DFT results

[DFT (r2SCAN)] HfSnGe4Si2O16 [C2/m]: energy of mixing from SnGe2SiO8 and HfGe2SiO8 in the P2/m structure = 4.759 meV/atom